First-principles data

Calculations on Fe3Ag in Pm-3m with r²SCAN yield a density of states within about 0.4 eV of the Fermi level of 0.823 states/eV per atom, a spin polarisation near the Fermi level of -68.18 % and a largest spin moment on one atom of 2.852 μB.
With PBEsol, we obtain for CMoTi in I4_1md, no. 109 a volume of 13 Å³ per atom.
With Stillinger-Weber (force field), we obtain for ordered Zn0.25Cd0.75Se in Cm, no. 8 a volume of 26 Å³ per atom.
Calculations on CNb2Sn MAX phase with PBEsol yield an energy of formation of -0.5 eV per atom.
Calculations on W3Ni in Pm-3m with PET-OMAD-S (machine-learned potential) yield a longitudinal speed of sound in a polycrystal of 4.285 km/s, a transverse speed of sound in a polycrystal of 1.996 km/s and an elastic Debye temperature of 274.9 K.
With PBEsol, we obtain for cubic O3Re in Pm-3m, no. 221 (-2.25% axial strain in the [110] direction) a density of 7.444 g/cm³, a mean distance to the nearest neighbour of 1.869 Å, a shortest distance from O to its first shell of neighbours of 1.867 Å, a longest distance from O to its first shell of neighbours of 1.875 Å and a mean transverse strain of 0.792 %. Experimentally, unstrained O3Re (Pm-3m) has a density of 7.43 g/cm³.
With PBEsol, we obtain for ordered Zr0.5Hf0.5C in P-6m2, no. 187 an energy of formation of -0.8 eV per atom.
Calculations on CsCl-type AgCd (in the MgAg lattice) with LAK yield an elastic constant C44 of 59.50 GPa and a Poisson's ratio (Hill average) of 0.382.
With Stillinger-Weber (force field), we obtain for HgZnS2 in P3m1 a lowest optical phonon at the zone centre (negative if imaginary) of 74.46 cm⁻¹.
With PBEsol, we obtain for K2Li2STe in Imma, no. 74 a density of 2.745 g/cm³, a mean distance to the nearest neighbour of 2.822 Å, a lattice constant a of 6.410 Å, a lattice constant b of 6.523 Å, a lattice constant c of 14.57 Å and a mean distance from Te to its 4 nearest neighbours of 2.835 Å.
With PET-OMAD-S (machine-learned potential), we obtain for B2NP in Pmc2_1, no. 26 a volume of 9 Å³ per atom.
Calculations on TiWRhCu in P4mm with r²SCAN yield a volume of 14 Å³ per atom.
With PBEsol, we obtain for ordered CsI0.75Br0.25 in Im-3m, no. 229 a volume of 44 Å³ per atom.
Calculations on AlCu2 in I4/mmm, no. 139 with PET-OMAD-S (machine-learned potential) yield a volume of 12 Å³ per atom.
Calculations on SrZn5 in P6/mmm, no. 191 with PBEsol (remark: without LO-TO splitting) yield a top optical phonon of 218 cm⁻¹.
Calculations on rock-salt CdS in Fm-3m, no. 225 with PBEsol yield an energy of formation of -0.6 eV per atom. In experiments on CdS (P63mc), the formation enthalpy is -161.9 kJ/mol, or -0.839 eV/atom (single crystal, 298 K).